Compound	Case	Method	Remark	Result
amorphous InGaZnO4 with a low mass density of 5.53 g cm⁻³	O atom (bonded to 1 In, 1 Ga and 2 Zn at 1.85 to 2.28 Å), pristine, quenched model 1	DFT-r2SCAN	such values missed their lab check; a learned potential made the glass	oxygen-17 quadrupolar coupling C_Q 2.95 MHz; η (EFG) 0.81
non-crystalline In–Ga–Zn oxide with [In]:[Ga]:[Zn] = 3:1:2	O atom (bonded to 3 In and 1 Zn; 2.97 Å from the defect) at an O vacancy (charge +2; the missing O was bonded to 2 In and 1 Ga; nearest metals Ga at 2.4 Å, In at 2.6 Å, Ga at 3.2 Å, In at 3.3 Å and Zn at 3.4 Å)	HSE06 on r²SCAN geometries	such values missed their lab check; a learned potential made the glass	oxygen-17 quadrupolar coupling C_Q -3.06 MHz